DFT results

* oxygen vacancy in TaN(001)/a-SiO2/TaN(001) stack with 4.0 extra O atoms per nm², 2.2 Å from the terminating plane of the electrode at interface 1, local bonding 1 Si + 1 Ta, density per area 8.0×10¹³ cm⁻²: GGA-PBEsol (remark: one site in one model; not checked against measurements) formation energy with EF at the electrode Fermi level, relative to O2 molecules 5.87 eV, interface segregation energy of O from this site, nearer interface (negative if favourable) 2.41 eV
* interstitial F in a stack of orthorhombic Hf0.5Zr0.5O2 between TiN(111) electrodes with 5.6 more O per nm², electrode side of interface 1, 1.6 Å from the interface, 6.3×10¹³ /cm²: LAK (remark: one site in one model; the defect moves or rebonds away from this site; not checked against measurements) formation energy with EF at the electrode Fermi level, relative to F2 molecules -1.20 eV
* O on N's site in a stack of monoclinic HfO2(010) between TiN(001) electrodes, 6-fold Ti-coordinated site in the electrode, 4.2 Å from interface 2, 9.4×10¹³ cm⁻²: HSE (remark: one site in one model; not checked against measurements) defect formation energy at the electrode Fermi level, referenced to O2 and N2 molecules -1.59 eV
* oxygen vacancy in TaN(001)/a-Al2O3/TaN(001) stack with 4.8 extra O atoms per nm², 2.0 Å from the terminating plane of the electrode at interface 2, local bonding 1 Al + 1 Ta, density per area 8.0×10¹³ cm⁻²: r²SCAN (remark: one site in one model; only metastable here; includes a wider rearrangement of the stack; not checked against measurements) formation energy with EF at the electrode Fermi level, relative to O2 molecules 6.07 eV, energy cost of moving oxygen from this site to an interstitial site deep in the electrode (negative when favourable) 5.08 eV, interface segregation energy of O from this site, nearer interface (negative if favourable) 2.84 eV
* an O vacancy in a stack of amorphous ZrO2 between TiN(001) electrodes, 2.0 Å from the electrode's outer plane at interface 1, at a site bonded to 1 Ti + 3 Zr, 8.6×10¹³ per cm²: GGA-PBEsol (remark: one site in one model; not checked against measurements) formation energy with EF at the electrode Fermi level, relative to O2 molecules 5.29 eV, energy cost of moving oxygen from this site to an interstitial site deep in the electrode (negative when favourable) 6.84 eV, scavenging energy for moving this site's O into an existing N vacancy in the electrode (negative = favourable) 0.98 eV
* Ti in place of Al in the a-Al2O3 stack between Mo(110) electrodes, with an added 6.2 O/nm², 2.3 Å from the electrode's outer plane at interface 1, at a site bonded to 5 O, 8.9×10¹³ per cm²: r²SCAN (remark: one site in one model; includes another atom's leaving its site; includes a wider rearrangement of the stack; not checked against measurements) formation energy at the electrode's Fermi level (against hcp Ti and fcc Al) -0.28 eV
* interstitial N in a stack of amorphous SiO2 between Mo(110) electrodes with 1.8 more O per nm², in the electrode's outer plane at interface 1, 8.9×10¹³ per cm²: GGA-PBEsol (remark: one site in one model; includes a wider rearrangement of the stack; not checked against measurements) formation energy with EF at the electrode Fermi level, relative to N2 molecules -1.92 eV
* Y_Hf in the Ru(0001)/a-HfO2/Ru(0001) stack, 2.7 Å from the terminating plane of the electrode at interface 1, local bonding 5 O + 3 Ru, density per area 10.5×10¹³ cm⁻²: HSE (remark: one site in one model; run without spin; a hybrid's energy for a metal is a doubtful reference; not checked against measurements) formation energy at the electrode's Fermi level (against hcp Y and hcp Hf) -0.29 eV
* oxygen vacancy in an O-rich W(110)/a-SiO2/W(110) stack (1.8 additional O per nm²), 8.0 angstrom from the electrode's outer atomic plane at interface no. 2, inside non-crystalline SiO2, bonding partners 2 Si, 8.8×10¹³ per square centimetre: r²SCAN (remark: one site in one model; includes a wider rearrangement of the stack; not checked against measurements) formation energy with EF at the electrode Fermi level, relative to O2 molecules 5.86 eV, energy cost of moving oxygen from this site to an interstitial site deep in the electrode (negative when favourable) 6.27 eV, interface segregation energy of O from this site, nearer interface (negative if favourable) 1.74 eV
* F_O in an amorphous-SiO2 stack between Ru(0001) electrodes carrying 1.1×10¹⁴ additional O per cm², 2.4 Å from the terminating plane of the electrode at interface 1, local bonding 1 Ru + 1 Si, density per area 10.5×10¹³ cm⁻²: GGA-PBEsol (remark: one site in one model; not checked against measurements) defect formation energy at the electrode Fermi level, referenced to F2 and O2 molecules -0.51 eV
* interstitial H atom in a symmetric Pt(111)/amorphous HfO2/Pt(111) structure, electrode side of interface 1, 3.0 Å from the interface, 9.9×10¹³ /cm²: r²SCAN (remark: one site in one model; not checked against measurements) formation energy with EF at the electrode Fermi level, relative to H2 molecules 0.40 eV
* F_O in an amorphous-HfO2 stack with Ti3AlC(001) electrodes on both sides, 1.8 Å from the terminating plane of the electrode at interface 1, local bonding 1 Al + 2 Hf, density per area 7.2×10¹³ cm⁻²: GGA-PBEsol (remark: one site in one model; includes a wider rearrangement of the stack; not checked against measurements) defect formation energy at the electrode Fermi level, referenced to F2 and O2 molecules 0.71 eV
* Al on Ta's site in a stack of amorphous HfO2 between TaN(001) electrodes with 4.8 more O per nm², in the electrode's outer plane at interface 1, at a site bonded to 5 N + 1 O, 8.0×10¹³ per cm²: GGA-PBEsol (remark: one site in one model; not checked against measurements) formation energy at the electrode's Fermi level (against fcc Al and bcc Ta) -0.02 eV
* N on O's site in a stack of amorphous HfO2 and amorphous SiO2 between TiN(001) electrodes with 1.7 more O per nm², 10.5 Å from the electrode's outer plane at interface 1 (with the amorphous HfO2) and 1.7 Å from the boundary between the oxides, in the amorphous HfO2, at a site bonded to 3 Hf, 8.6×10¹³ per cm²: LAK (remark: one site in one model; includes a wider rearrangement of the stack; not checked against measurements) defect formation energy at the electrode Fermi level, referenced to N2 and O2 molecules 2.39 eV
* an O vacancy in a stack of monoclinic HfO2(010) between W(110) electrodes with 5.6 more O per nm², 9.1 Å from the electrode's outer plane at interface 2, in the monoclinic HfO2, at a site bonded to 3 Hf, 9.4×10¹³ per cm²: r²SCAN (remark: one site in one model; not checked against measurements) formation energy with EF at the electrode Fermi level, relative to O2 molecules 6.79 eV, energy cost of moving oxygen from this site to an interstitial site deep in the electrode (negative when favourable) 6.95 eV, interface segregation energy of O from this site, nearer interface (negative if favourable) 2.92 eV
* aluminum substituted for tungsten in a stack of amorphous Al2O3 sandwiched between W(110) electrodes with 6.2 extra oxygen atoms per square nanometer, topmost electrode plane facing the oxide at interface 1, 2 O + 6 W ligands, Ns = 8.8×10¹³ cm⁻²: HSE (remark: one site in one model; includes a wider rearrangement of the stack; a hybrid's energy for a metal is a doubtful reference; not checked against measurements) formation energy at the electrode's Fermi level (against fcc Al and bcc W) -0.83 eV